{"compound": "magnesium germanium phosphide (MgGeP2)", "space_group": "P-4m2, no. 115", "method": "r²SCAN", "elastic constant C11 [GPa]": 136, "elastic constant C12 [GPa]": 19.9, "elastic constant C13 [GPa]": 51.7, "elastic constant C33 [GPa]": 129, "elastic constant C44 [GPa]": 39.5, "elastic constant C66 [GPa]": 15.1}
{"compound": "ordered Ba0.5Sr0.5CuO2", "space_group": "Amm2, no. 38", "method": "r2SCAN and HSE06", "elastic constant C11 [GPa]": 194, "elastic constant C12 [GPa]": 44.2, "elastic constant C13 [GPa]": 83.5, "elastic constant C22 [GPa]": 107, "elastic constant C23 [GPa]": 65.1, "elastic constant C33 [GPa]": 214}
{"compound": "YCuSnS3", "space_group": "Ama2", "method": "r²SCAN", "elastic constant C11 [GPa]": 99.3, "elastic constant C12 [GPa]": 28.3, "elastic constant C13 [GPa]": 14.3, "elastic constant C22 [GPa]": 67.2, "elastic constant C23 [GPa]": 27.9, "elastic constant C33 [GPa]": 85.5}
{"compound": "RbCu2VS4", "space_group": "Ama2, no. 40", "method": "r²SCAN", "elastic constant C44 [GPa]": 14.3, "elastic constant C55 [GPa]": 11.8, "elastic constant C66 [GPa]": 5.3}